DFT results

Crystal  Case  Functional  Smallest-magnitude principal value of the ¹³C hyperfine tensor [MHz]  A(¹³C) principal value (second largest in magnitude) [MHz]  Largest-magnitude principal value of the ¹³C hyperfine tensor [MHz]  Core-polarization contribution to the ¹³C isotropic hyperfine coupling constant [MHz]
4H-SiC  pair made of a C-on-Si antisite and a Si-on-C antisite, 4H polytype, charge +1, spin 1/2, on the hexagonal site of C and the quasi-cubic site of Si, about Cs symmetry, nucleus: C with 4 Si at 1.87 to 1.91 Å, 3.11 Å from the atom with the most spin, mean of 2 alike  DFT-HSE06  6.11  6.32  43.7  -14.2